r2SCAN meta-GGA predicts that chalcopyrite-type LiPN2 (+2% [100] uniaxial strain, lateral dimensions fixed) (remark: doubtful) has a reciprocal of the direction-averaged inverse hole effective mass of 1.208 mₑ.

vdW-DF predicts that LaNbS4 (No. 15) has a reciprocal of the direction-averaged inverse hole effective mass of 0.487 mₑ.

r2SCAN meta-GGA predicts that NaN3 (No. 166) (P = 5 GPa) has a reciprocal of the direction-averaged inverse hole effective mass of 1.843 mₑ.

PW91 predicts that antifluorite Li2Se (P = 1.5 GPa) has a reciprocal of the direction-averaged inverse hole effective mass of 0.575 mₑ.

LAK gives InGaAlP3 (P3m1) a reciprocal of the direction-averaged inverse hole effective mass of 0.321 mₑ.

DFT (PBEsol) predicts that MgTiS3 (R-3) has a reciprocal of the direction-averaged inverse hole effective mass of 0.468 mₑ.

DFT (PBEsol) gives Sc2AlN3 (No. 139) (+4.5% [001] uniaxial strain, lateral dimensions fixed) a reciprocal of the direction-averaged inverse hole effective mass of 0.327 mₑ, an E_strain of 21.73 meV/atom and a uniaxial stress (tension positive) of 13.88 GPa.

PBE+D3(BJ) predicts that Ba3Al3SiGe2H3 (No. 146) has a reciprocal of the direction-averaged inverse hole effective mass of 0.673 mₑ.

revPBE predicts that c-BAs has a reciprocal of the direction-averaged inverse hole effective mass of 0.233 mₑ.

PBE+D3(BJ) gives AlN a reciprocal of the direction-averaged inverse hole effective mass of 0.665 mₑ.

DFT (PBE) predicts that α-LiFeO2-type LiInO2 (under biaxial strain of -1% in the (001) plane) has a reciprocal of the direction-averaged inverse hole effective mass of 0.961 mₑ.

DFT (PBE) predicts that iron pyrite (FeS2) (P = 20 GPa) (remark: doubtful) has a reciprocal of the direction-averaged inverse hole effective mass of 1.608 mₑ.

PBEsol+D3 gives β-Li3Sb (shear strain of +5.4% between the [001] and [110] directions) a reciprocal of the direction-averaged inverse hole effective mass of 0.268 mₑ.

DFT (PBEsol) gives O3-type NaCoO2 (under biaxial strain of +1% in the (0001) plane) (remark: doubtful) a reciprocal of the direction-averaged inverse hole effective mass of 5.272 mₑ.

DFT (PBEsol) predicts that LiYTe2 (R-3m) has a reciprocal of the direction-averaged inverse hole effective mass of 0.456 mₑ, a modulus of rigidity (Hill average) of 22.17 GPa, a VRH-averaged elastic modulus E of 55.27 GPa, an elastic stiffness c11 of 73.98 GPa and an elastic stiffness c12 of 20.64 GPa.

When CdTe (F-43m) is measured, the hole mass is 0.63 m_e (zincblende, 300 K). DFT (PBE) predicts that CdTe has a reciprocal of the direction-averaged inverse hole effective mass of 0.135 mₑ.

GLLB-SC gives ordered In0.5Al0.5N (No. 156) a reciprocal of the direction-averaged inverse hole effective mass of 0.549 mₑ.

DFT (PBEsol) predicts that defect chalcopyrite CdGa2Se4 (lattice parameters set to CdAl2Se4 values) has a reciprocal of the direction-averaged inverse hole effective mass of 0.274 mₑ.

r2SCAN meta-GGA predicts that ordered Sn0.5Si0.5O2 (No. 82) (uniaxial strain ε = -2.4% along [001]) (remark: doubtful) has a reciprocal of the direction-averaged inverse hole effective mass of 4.428 mₑ.

revPBE gives GaAl2P2As (No. 119) a reciprocal of the direction-averaged inverse hole effective mass of 0.272 mₑ.

r2SCAN meta-GGA predicts that cristobalite-type BAsO4 (P = 6 GPa) (remark: doubtful) has a reciprocal of the direction-averaged inverse hole effective mass of 2.505 mₑ.

r2SCAN meta-GGA predicts that B1 NaBr (under biaxial strain of -0.5% in the (110) plane) has a reciprocal of the direction-averaged inverse hole effective mass of 1.035 mₑ, an E_strain of 0.215 meV/atom and an average in-plane normal stress (+ tensile, − compressive) of -0.223 GPa.

DFT-LDA predicts that Al2GaN3 (No. 139) has a reciprocal of the direction-averaged inverse hole effective mass of 0.728 mₑ.

Experiment gives CdS (P63mc) at ambient pressure a Young's modulus of 41 GPa (polycrystal, 298 K). Experiment gives CdS (hexagonal, P63mc) at ambient pressure a shear modulus of 15 GPa (293 K, polycrystal average from single-crystal data). Experiment gives CdS (phase not stated) at ambient pressure a hole mass of 0.8 m_e (weighted average). DFT (PBEsol) gives zinc-blende CdS (P = 2 GPa) a reciprocal of the direction-averaged inverse hole effective mass of 0.275 mₑ, a modulus of rigidity (Hill average) of 16.05 GPa, a VRH-averaged elastic modulus E of 44.76 GPa, an elastic stiffness c11 of 82.08 GPa and an elastic stiffness c12 of 65.25 GPa.

PBEsol+D3(BJ) predicts that KSe3Br (No. 160) (remark: doubtful) has a reciprocal of the direction-averaged inverse hole effective mass of 1.902 mₑ.

PBE+D3 gives Na3As-type Li3P (biaxially strained by +1.5% in the (11-20) plane, cell otherwise fixed) a reciprocal of the direction-averaged inverse hole effective mass of 0.626 mₑ, an E_strain of 2.213 meV/atom and an average in-plane normal stress (+ tensile, − compressive) of 1.611 GPa.

DFT (PBE) gives BaCO3 (R3m) (+4.5% uniaxial strain along [0001]) (remark: doubtful) a reciprocal of the direction-averaged inverse hole effective mass of 2.362 mₑ.

AM05 gives cubic Li2S (under biaxial strain of -1.2% in the (111) plane) a reciprocal of the direction-averaged inverse hole effective mass of 0.719 mₑ, an E_strain of 1.282 meV/atom and an average in-plane normal stress (+ tensile, − compressive) of -1.172 GPa.

DFT (PBEsol) predicts that B2NP (No. 115) (under biaxial strain of -0.5% in the (001) plane) has a reciprocal of the direction-averaged inverse hole effective mass of 0.294 mₑ, a modulus of rigidity (Hill average) of 215.3 GPa, a VRH-averaged elastic modulus E of 498.9 GPa, an elastic stiffness c11 of 538.6 GPa and an elastic stiffness c12 of 55.02 GPa.

r2SCAN meta-GGA gives ordered AlP0.75As0.25 (No. 115) a reciprocal of the direction-averaged inverse hole effective mass of 0.364 mₑ.

DFT (PBE) gives rock-salt CaO (Fm-3m) (+0.8% uniaxial strain along [111]) a reciprocal of the direction-averaged inverse hole effective mass of 0.867 mₑ, an E_strain of 0.483 meV/atom and a uniaxial stress (tension positive) of 1.473 GPa.

Experiment gives unstrained ZnS (zincblende, F-43m) a hole mass of 0.59 m_e (300 K). rev-vdW-DF2 predicts that zinc-blende ZnS (F-43m) (+0.8% biaxial strain in the (001) plane) has a reciprocal of the direction-averaged inverse hole effective mass of 0.352 mₑ, an E_strain of 0.624 meV/atom and an average in-plane normal stress (+ tensile, − compressive) of 0.674 GPa.